First-principles data

Within r2SCAN meta-GGA, orthorhombic TiZrHf6O16 [Amm2] (remark: doubtful) is found to have an effective mass of electrons of 3.85 m_0. Pb4SSe2Te [C2/m] was studied in DFT (PBEsol) (remark: doubtful), where its effective mass of electrons equals 0.11 m_0. Within DFT (PBEsol), rhombohedral TiHfPbMgO6 [R3m] is found to have an effective mass of electrons of 1.10 m_0. Within DFT (PBEsol), Cd4Zn2Te5S [P1] is found to have an effective mass of electrons of 0.07 m_0. Within DFT (PBEsol), tetragonal GaMg2CuS4 [I-42m] is found to have an effective mass of electrons of 0.20 m_0. triclinic Sn4Ge4Te9S3 [P1] was studied in optB88-vdW, where its effective mass of electrons equals 0.32 m_0. Within r²SCAN+rVV10, GeO [P4/nmm] is found to have an effective mass of electrons of 0.31 m_0. Within DFT-LDA, monoclinic MoSSe [Cm] is found to have an effective mass of electrons of 0.64 m_0.